First-principles data

SrCuSb in P63/mmc by DFT (r2SCAN) → density of states within about 0.4 eV of the Fermi level 0.185 states/eV per atom
AuTeH in P-1, neutral V_H, 36-site supercell by DFT (LDA) → density of states within about 0.4 eV of the Fermi level 0.188 states/eV per atom
PbSn2HgTe4 in Pmmm, Sb substituting for Sn, 1 in 8 by DFT (PBEsol) → density of states within about 0.4 eV of the Fermi level 0.304 states/eV per atom
Fe11Ni2Co2Pt in P1, closely spaced dopants by hybrid DFT (HSE06) → density of states within about 0.4 eV of the Fermi level 0.309 states/eV per atom, spin polarisation near the Fermi level -24.99 %, net spin moment of the cell 38.02 μB, largest spin moment on one atom 3.189 μB
Ti3AuN in Cmcm by DFT (PBEsol) → density of states within about 0.4 eV of the Fermi level 0.756 states/eV per atom
La4Cu2O in I4/mmm, neutral V_O, 35-site supercell by hybrid DFT (HSE06) → density of states within about 0.4 eV of the Fermi level 0.719 states/eV per atom
Pt3CuAl8 in C2/m, Au_Pt (site 2 of 2), 1/9 substitution by DFT (r2SCAN) → density of states within about 0.4 eV of the Fermi level 0.349 states/eV per atom
Hf2Fe3Sn in P63/mmc by r²SCAN+rVV10 → density of states within about 0.4 eV of the Fermi level 0.550 states/eV per atom, spin polarisation near the Fermi level -4.33 %, largest spin moment on one atom 2.323 μB